## wurtzite GaN (space group P63mc), Nb on Ga's site, charge +1, spin 1/2, about C1 symmetry
DD-PBE0 on HSE06 geometries results
combined contribution of all gallium atoms to the net spin magnetisation: 0.09 electrons
combined contribution of all nitrogen atoms to the net spin magnetisation: 0.17 electrons
combined contribution of all niobium atoms to the net spin magnetisation: 0.74 electrons

## β-Ga2O3, Ir_Ga center, charge +2, spin 1, on the Ga site with 6 O at a mean 2.00 Å, about Cs symmetry
PBEsol on HSE06 geometries results
combined contribution of all gallium atoms to the net spin magnetisation: 0.04 electrons
combined contribution of all iridium atoms to the net spin magnetisation: 1.01 electrons
combined contribution of all oxygen atoms to the net spin magnetisation: 0.95 electrons